compound  system  theory  remark  log10 of the uptake rate ratio, TiN(100) versus Si3N4, 150 °C  log10 of the uptake rate ratio, TiN(100) versus Si3N4, 250 °C  log10 of the uptake rate ratio, TiN(100) versus Si3N4, 350 °C
bare TiN(100) versus amorphous Si3N4 with 4.3 NH2 and 4.3 NH per nm²  initial uptake of bis(N,N'-diisopropylacetamidinato)cobalt with no inhibitor, precursor at 10 Pa  transition-state theory on r²SCAN+rVV10 (no better than guessing on published processes)  this method missed its lab check on sticking probabilities; first steps on ideal surfaces, not a film's selectivity; one patch of a glass that a learned potential made; the slab has a lower form; this approach missed its lab check on selectivity; uptake on Si3N4 may be too high; uptake on TiN(100) may be too high  1.0  1.5  2.4